Simulation summary

formula  space group  system  theory  result
SrAu11In  C2/m, monoclinic  (1 1 -1) surface plane, slab: large  the study of adsorption in BEEF-vdW (on RPBE's structures)  BEEF-vdW uncertainty in the adsorption energy of COOH 0.20 eV; BEEF-vdW uncertainty in the adsorption energy of HCOO 0.28 eV; σ_BEEF-vdW(ΔE_ads(COOH) − ΔE_ads(HCOO)) 0.21 eV
VGa  P4/mmm, tetragonal  (1 0 1) surface plane  the study of adsorption in BEEF-vdW (on RPBE's structures)  BEEF-vdW uncertainty in the adsorption energy of COOH 0.21 eV; σ_BEEF-vdW(ΔE_ads(COOH) − ΔE_ads(HCOO)) 0.20 eV; BEEF-vdW uncertainty in the adsorption energy of HCOO 0.28 eV
LiAg4In3  P-1, triclinic  (0 1 1) surface plane  the study of adsorption in BEEF-vdW (on RPBE's structures)  BEEF-vdW uncertainty in the adsorption energy of COOH 0.25 eV
Au2CdIn  Pm  (110) surface  the study of adsorption in BEEF-vdW (on RPBE's structures)  BEEF-vdW uncertainty in the adsorption energy of COOH 0.22 eV; σ_BEEF-vdW(ΔE_ads(COOH) − ΔE_ads(HCOO)) 0.29 eV; BEEF-vdW uncertainty in the adsorption energy of HCOO 0.25 eV
MnFeGa  Pnma, orthorhombic  (2 1 0) surface plane  the study of adsorption in BEEF-vdW (on RPBE's structures)  BEEF-vdW uncertainty in the adsorption energy of COOH 0.21 eV; σ_BEEF-vdW(ΔE_ads(COOH) − ΔE_ads(HCOO)) 0.24 eV; BEEF-vdW uncertainty in the adsorption energy of HCOO 0.26 eV
Ag2Au8In  C2/m, monoclinic  (1 0 0) surface plane  the study of adsorption in BEEF-vdW (on RPBE's structures)  BEEF-vdW uncertainty in the adsorption energy of COOH 0.24 eV